[DFT (r2SCAN)] InMn7Ti in Imm2, orthorhombic (remark: doubtful): electronic DOS in a window of about ±0.4 eV centered on the Fermi energy = 0.695 states/eV per atom, spin polarization ratio near the Fermi energy = 0.72 %, max. atomic spin moment ms = 3.358 Bohr magnetons
[DFT (PBEsol)] Mg5Sr2Si3 in P4mm, tetragonal, H_{i}^{0} center, 30-atom host supercell, chemical potentials taken from the elemental phases: defect formation enthalpy ΔHf = -0.32 eV
[DFT (LDA)] MoTaS4 in Pc, monoclinic, sheet, 2 ML: calculated E_gap = 0.00 eV
[HISS] auricupride (Cu3Au), Mn_{Cu} center, site fraction 1/24: electronic DOS in a window of about ±0.4 eV centered on the Fermi energy = 0.229 states/eV per atom, spin polarization ratio near the Fermi energy = -2.50 %, net spin magnetic moment per cell = 4.758 Bohr magnetons, max. atomic spin moment ms = 4.554 Bohr magnetons
[r2SCAN+SOC] (010) Sr4SbBr5 surface in C2/m, monoclinic, 9.2 Å thin film (remark: doubtful: it includes the strain energy of another functional's geometry): surface energy = 0.42 J/m^2
[MS-PBEl] CsLiCdTe2 in I-4m2: V/N = 35.9 Å³ per atom
[DFT (r2SCAN)] (11-20) PtCo3Rh surface in R3m, rhombohedral, 3.9 Å thin film: electronic DOS in a window of about ±0.2 eV centered on the Fermi energy = 0.964 states/eV per atom, spin polarization ratio near the Fermi energy = -54.13 %, max. atomic spin moment ms = 2.218 Bohr magnetons
[DFT (PBEsol)] PbInZn4Si2As8 in Amm2, orthorhombic: V/N = 23.3 Å³ per atom
[AK13] ordered Al0.75Ga0.25O in C2, monoclinic: average ε∞ = 3.800, directionally averaged long-wavelength refractive index = 1.949
[hybrid DFT (HSE06)] GaIn4AsSb4 in R3m, rhombohedral, As_{In}^{0} center (site 1 of 4), 30-atom host supercell, chemical potentials taken from the elemental phases (remark: doubtful: it includes the strain energy of another functional's geometry): defect formation enthalpy ΔHf = 1.66 eV
[DFT (LDA)] ZnSb2Te in R3m, rhombohedral, H_{i}^{0} center, 28-atom host supercell, chemical potentials taken from the elemental phases (remark: doubtful: it includes the strain energy of another functional's geometry): defect formation enthalpy ΔHf = 0.89 eV
[DFT (PBEsol)] In2Ag4Au3 in C2/m, monoclinic (remark: without LO-TO splitting): maximum zone-center phonon frequency (no LO-TO splitting) = 146 cm⁻¹
[hybrid DFT (HSE06)] GaFeSc4, (010) film, roughly 12 angstroms thick, using the ordered phase's crystallographic axes, outermost scandium atoms replaced by magnesium: electronic DOS in a window of about ±0.2 eV centered on the Fermi energy = 0.679 states/eV per atom
[hybrid DFT (HSE06)] (11-20) MoVN2 surface in P-6m2, hexagonal, 5.6 Å thin film: work function φ = 4.66 eV
[DFT (PBEsol)] RbNbI5Cl in P1: V/N = 37.8 Å³ per atom
[PET-OMAD-S (machine-learned potential)] V11W2 in R-3m, neutral V vacancy (6-fold site), 52-atom cell, W-rich: defect formation enthalpy ΔHf = 2.17 eV
[DFT (LDA)] Bi2OS2 in Cmme, orthorhombic, As_{S} center (4-fold site), site fraction 1/12 (remark: doubtful): net spin magnetic moment per cell = 0.493 Bohr magnetons, max. atomic spin moment ms = 0.310 Bohr magnetons
[SevenNet-0 (machine-learned potential)] LiHTe in Pmc21: V/N = 21.8 Å³ per atom
[r2SCAN+SOC] In2Ag3Au4 in C2/m, monoclinic: ΔEf = -0.13 eV/atom
[DFT (r2SCAN)] Zn2HgCdSe4 in Pm, monoclinic, V_{Se}^{0} center (next to 1 Cd, 2 Hg and 1 Zn), 32-atom host supercell, chemical potentials taken from the elemental phases: defect formation enthalpy ΔHf = 1.37 eV
[SevenNet-0 (machine-learned potential)] Ga3AlPd2La2Ge2 in C2, monoclinic: V/N = 20.2 Å³ per atom
[PBEsol+DMFT] Fe4Ir, (110) film, about 9 Å thick ({310} on the underlying cubic axes), with Mn for the outermost Fe: highest long-lived on-site d-electron moment in the paramagnetic (PM) phase = 3.940 Bohr magnetons, largest instantaneous d-shell magnetic moment = 4.032 Bohr magnetons
[DFT (r2SCAN)] HgCd2Mg2Te5 in C2, monoclinic, V_{Te}^{0} center (next to 2 Cd and 2 Mg), 30-atom host supercell, chemical potentials taken from the elemental phases: defect formation enthalpy ΔHf = 3.09 eV
[SOGGA] GaIr2Ca2Si in P4mm, tetragonal, Y_{Ca} center (8-fold site), site fraction 1/8: electronic DOS in a window of about ±0.4 eV centered on the Fermi energy = 0.448 states/eV per atom